Simulation summary

The etch step (*Si)GeH2(OH) → *Si(OH) + GeH2(g) (GeH2 leaving) on (111)-oriented silicon in which every top surface atom carries one H atom (A_cell = 1.15 nm²) was studied in RPBE//r2SCAN+rVV10 (remark: r2SCAN+rVV10 missed its lab check on barriers; the products lie above the transition state; the saddle covers only part of the step), where its activation barrier equals 1.25 eV and its overall barrier (largest rise from any state to a later one, desorption included) equals 1.25 eV.